Computed values

We ran r²SCAN+rVV10 on As2S3 [P6_3, No. 173] and found that its elastic shear modulus is 11 GPa and its Young's modulus is 27 GPa. As measured, As2S3 (amorphous) has a shear modulus of 6 GPa. As measured, As2S3 (amorphous, glass) has a Young's modulus of 16 GPa. When RuBeSi [Fdd2] is calculated with DFT (r2SCAN), the elastic shear modulus is 157 GPa and the Young's modulus is 385 GPa. We ran r²SCAN+rVV10 on La2ZrSe5 [Pnma, No. 62] and found that its elastic shear modulus is 35 GPa and its Young's modulus is 91 GPa. When Al2VS4 [R-3m] is calculated with r²SCAN+rVV10, the elastic shear modulus is 23 GPa and the Young's modulus is 58 GPa. When ordered In0.5Al1.5Te3 [Pm, No. 6] is calculated with DFT (r2SCAN), the elastic shear modulus is 15 GPa and the Young's modulus is 38 GPa. We ran DFT (r2SCAN) on rhombohedral BiAlO3 [R3c] and found that its elastic shear modulus is 72 GPa and its Young's modulus is 183 GPa. We ran r²SCAN+rVV10 on LuSbTe3 [R-3m, No. 166] and found that its elastic shear modulus is 18 GPa and its Young's modulus is 44 GPa. When CaCo5O10 [C2/c, No. 15] is calculated with r²SCAN+U, the elastic shear modulus is 49 GPa and the Young's modulus is 119 GPa. When Li5Cd4SnSb3 [P-42m, No. 111] is calculated with DFT (r2SCAN), the elastic shear modulus is 26 GPa and the Young's modulus is 64 GPa. When GeBr4 [P2_1/c, No. 14] is calculated with r²SCAN+rVV10, the elastic shear modulus is 5 GPa and the Young's modulus is 13 GPa. We ran DFT (r2SCAN) on SnGeSi4 [P2/m] and found that its elastic shear modulus is 51 GPa and its Young's modulus is 125 GPa. When ordered Hf0.5Ti0.5O2 [Pca2_1, No. 29] is calculated with DFT (r2SCAN), the elastic shear modulus is 76 GPa and the Young's modulus is 195 GPa. When ordered Sr0.5Ca0.5O2 [C2, No. 5] is calculated with r²SCAN+rVV10, the elastic shear modulus is 45 GPa and the Young's modulus is 117 GPa. We ran DFT (r2SCAN) on Nb2PdTe6 [C2/m, No. 12] and found that its elastic shear modulus is 16 GPa and its Young's modulus is 41 GPa. We ran DFT (r2SCAN) on NaAl4W3Re4O27 [Pc, No. 7] and found that its elastic shear modulus is 88 GPa and its Young's modulus is 218 GPa. We ran r²SCAN+U on ZnMnO2 [I-42d, No. 122] and found that its elastic shear modulus is 32 GPa and its Young's modulus is 89 GPa. When K4Sr28Sn11Bi28 [P23, No. 195] is calculated with r²SCAN+rVV10, the elastic shear modulus is 12 GPa and the Young's modulus is 33 GPa. We ran DFT (r2SCAN) on Cs6Rb2HfSnO8 [Pc, No. 7] and found that its elastic shear modulus is 11 GPa and its Young's modulus is 28 GPa. When Ti2FeRu [Fm-3m] is calculated with DFT (r2SCAN), the elastic shear modulus is 114 GPa and the Young's modulus is 290 GPa. When Rb12WO6 [R-3, No. 148] is calculated with DFT (r2SCAN), the elastic shear modulus is 2 GPa and the Young's modulus is 5 GPa. We ran r²SCAN+rVV10 on CaO2 [Pa-3] and found that its elastic shear modulus is 14 GPa and its Young's modulus is 40 GPa. When (B3P4H16)(BF4) [P1, No. 1] is calculated with r²SCAN+rVV10, the elastic shear modulus is 6 GPa and the Young's modulus is 14 GPa. We ran r²SCAN+rVV10 on CuPtCl4 [Pbam, No. 55] and found that its elastic shear modulus is 8 GPa and its Young's modulus is 21 GPa. We ran r²SCAN+rVV10 on NaSbSe2 [C2/c, No. 15] and found that its elastic shear modulus is 16 GPa and its Young's modulus is 40 GPa.